NaBi2FeO6 (R3)
functional: DFT-HSE06
free path beyond which half of the heat is carried at 300 K by the Boltzmann equation in HSE06: 41.2 nm
share of the heat-carrying phonons' scattering that is by four-phonon collisions at 300 K by the Boltzmann equation in HSE06: 9.0 %

tetragonal NiO4Sb2 (P42/mbc)
functional: DFT-HSE06
free path beyond which half of the heat is carried at 300 K by the Boltzmann equation in HSE06: 17.8 nm
share of the heat-carrying phonons' scattering that is by four-phonon collisions at 300 K by the Boltzmann equation in HSE06: 19.8 %
rise in the lattice thermal conductivity in HSE06 at 300 K with one isotope of each element: 0.89 %

VO (Pmmn)
functional: DFT-HSE06
free path beyond which half of the heat is carried at 300 K by the Boltzmann equation in HSE06: 70.1 nm
share of the heat-carrying phonons' scattering that is by four-phonon collisions at 300 K by the Boltzmann equation in HSE06: 6.3 %

orthorhombic Mn2O5Sr2 (Pbam)
functional: DFT-HSE06
free path beyond which half of the heat is carried at 300 K by the Boltzmann equation in HSE06: 17.9 nm
share of the heat-carrying phonons' scattering that is by four-phonon collisions at 300 K by the Boltzmann equation in HSE06: 8.1 %
share of the lattice thermal conductivity in HSE06 at 300 K that is left in grains of 50 nm: 69.4 %

triclinic FeN2Sr (P-1)
functional: DFT-HSE06
free path beyond which half of the heat is carried at 300 K by the Boltzmann equation in HSE06: 20.0 nm
share of the heat-carrying phonons' scattering that is by four-phonon collisions at 300 K by the Boltzmann equation in HSE06: 9.0 %

m = 4 monophosphate tungsten bronze O8PW2
functional: DFT-HSE06
free path beyond which half of the heat is carried at 300 K by the Boltzmann equation in HSE06: 11.9 nm
share of the heat-carrying phonons' scattering that is by four-phonon collisions at 300 K by the Boltzmann equation in HSE06: 12.2 %

monoclinic F2OV (Cc)
functional: DFT-HSE06
free path beyond which half of the heat is carried at 300 K by the Boltzmann equation in HSE06: 7.5 nm
share of the heat-carrying phonons' scattering that is by four-phonon collisions at 300 K by the Boltzmann equation in HSE06: 13.6 %
rise in the lattice thermal conductivity in HSE06 at 300 K with one isotope of each element: 0.14 %

orthorhombic C2FY4 (Imma)
functional: DFT-HSE06
free path beyond which half of the heat is carried at 300 K by the Boltzmann equation in HSE06: 13.3 nm
share of the heat-carrying phonons' scattering that is by four-phonon collisions at 300 K by the Boltzmann equation in HSE06: 24.6 %

orthorhombic CoO6Pt3 (Cmmm)
functional: DFT-HSE06
free path beyond which half of the heat is carried at 300 K by the Boltzmann equation in HSE06: 102.2 nm
share of the heat-carrying phonons' scattering that is by four-phonon collisions at 300 K by the Boltzmann equation in HSE06: 8.9 %

monoclinic O10Ru3Sr2 (C2)
functional: DFT-HSE06
free path beyond which half of the heat is carried at 300 K by the Boltzmann equation in HSE06: 13.7 nm
share of the heat-carrying phonons' scattering that is by four-phonon collisions at 300 K by the Boltzmann equation in HSE06: 9.2 %

triclinic Ni9O10Zn (P-1)
functional: DFT-HSE06
free path beyond which half of the heat is carried at 300 K by the Boltzmann equation in HSE06: 84.7 nm
share of the heat-carrying phonons' scattering that is by four-phonon collisions in HSE06 at 300 K: 6 %

MgMnGe2O6 (C2/c)
functional: DFT-HSE06
free path beyond which half of the heat is carried at 300 K by the Boltzmann equation in HSE06: 48.5 nm
share of the heat-carrying phonons' scattering that is by four-phonon collisions at 300 K by the Boltzmann equation in HSE06: 5.5 %

Mg2VO3 (P-3m1)
functional: DFT-HSE06
free path beyond which half of the heat is carried at 300 K by the Boltzmann equation in HSE06: 25.8 nm
share of the heat-carrying phonons' scattering that is by four-phonon collisions at 300 K by the Boltzmann equation in HSE06: 7.1 %
rise in the lattice thermal conductivity in HSE06 at 300 K with one isotope of each element: 6.82 %

α-Fe2O4Si
functional: DFT-HSE06
free path beyond which half of the heat is carried at 300 K by the Boltzmann equation in HSE06: 14.3 nm
share of the heat-carrying phonons' scattering that is by four-phonon collisions at 300 K by the Boltzmann equation in HSE06: 10.4 %

V2P3O10 (P21/m)
functional: DFT-HSE06
free path beyond which half of the heat is carried at 300 K by the Boltzmann equation in HSE06: 81.5 nm
share of the heat-carrying phonons' scattering that is by four-phonon collisions at 300 K by the Boltzmann equation in HSE06: 13.8 %

monoclinic MnO6Si2Zn (C2/c)
functional: DFT-HSE06
free path beyond which half of the heat is carried at 300 K by the Boltzmann equation in HSE06: 12.0 nm
share of the heat-carrying phonons' scattering that is by four-phonon collisions at 300 K by the Boltzmann equation in HSE06: 10.8 %